We ran SCAN+rVV10 on CaCoOS (Cmc2₁, No. 36) (under +4.5% shear between [010] and [100]) and found that its magnetic moment is 0.00 μB/atom.